Simulation summary

amorphous Ga-Zn mixed oxide with a molar Ga-to-Zn ratio of 2:1, Zn atom (bonded to 4 O at 1.94 to 2.00 Å), sample 6, generated by quenching, no defect introduced | LAK on r²SCAN geometries (remark: such values missed their lab check; a learned potential made the glass) | QCC C_Q for Zn-67 20.0 MHz
amorphous In-Ga-Zn-O (In:Ga:Zn = 1:4:1), Zn atom (bonded to 4 O; 3.88 Å from the defect) at an O vacancy holding one H (charge +1; as H on metal; the missing O was bonded to 1 In and 2 Ga; nearest metals Ga at 2.1 Å, In at 2.5 Å, Ga at 2.6 Å, Ga at 3.2 Å and Ga at 3.4 Å) | r2SCAN (remark: such values missed their lab check; a learned potential made the glass) | QCC C_Q for Zn-67 28.6 MHz | asymmetry parameter η of the electric field gradient tensor 0.47
amorphous In-Ga-Zn oxide (In:Ga:Zn = 1:3:6), Zn atom (bonded to 4 O at 1.96 to 2.07 Å) (the lower in coupling of 2 such), defect-free, quenched sample 8 | r²SCAN with semicore states (remark: such values missed their lab check; a learned potential made the glass) | QCC C_Q for Zn-67 -14.7 MHz
amorphous In-Zn mixed oxide with a molar In-to-Zn ratio of 1:5, Zn atom (bonded to 4 O at 1.88 to 2.11 Å), sample 3, generated by quenching, no defect introduced | r²SCAN with semicore states (remark: such values missed their lab check; a learned potential made the glass) | QCC C_Q for Zn-67 -25.6 MHz
amorphous Ga-Zn mixed oxide with a molar Ga-to-Zn ratio of 1:2, Zn atom (bonded to 4 O at 1.92 to 2.01 Å), sample 7, generated by quenching, no defect introduced | r²SCAN with semicore states (remark: such values missed their lab check; a learned potential made the glass; the sign means little, as η is near 1) | QCC C_Q for Zn-67 -16.3 MHz
amorphous Ga-Zn oxide (Ga:Zn = 1:1), Zn atom (neighbours O at 1.88, 1.93, 2.01 and 2.25 Å; nearest metal Ga at 2.84 Å; 2.48 Å from the defect) at interstitial H (charge +1; as a hydroxyl; nearest metals Ga at 2.3 Å, Zn at 2.4 Å, Zn at 2.5 Å, Ga at 2.7 Å and Ga at 2.8 Å) | r2SCAN (remark: such values missed their lab check; a learned potential made the glass) | QCC C_Q for Zn-67 -37.2 MHz | asymmetry parameter η of the electric field gradient tensor 0.71
amorphous Ga-Zn mixed oxide with a molar Ga-to-Zn ratio of 1:5, Zn atom (bonded to 4 O; 3.48 Å from the defect) at interstitial H (charge +1; as a hydroxyl; nearest metals Zn at 2.5 Å, Zn at 2.5 Å, Ga at 2.7 Å, Zn at 2.9 Å and Zn at 3.3 Å) | r2SCAN (remark: such values missed their lab check; a learned potential made the glass; the sign means little, as η is near 1) | QCC C_Q for Zn-67 -21.4 MHz | asymmetry parameter η of the electric field gradient tensor 0.96
amorphous In-Ga-Zn-O (In:Ga:Zn = 4:1:1), Zn atom (bonded to 5 O at 1.94 to 2.41 Å), sample 5, generated by quenching, no defect introduced | LAK on r²SCAN geometries (remark: such values missed their lab check; a learned potential made the glass) | QCC C_Q for Zn-67 -13.8 MHz